Ti₂MnRu₃ in P4/mmm
functional: DFT-PBEsol
net magnetic moment μ: 0.5 μB per atom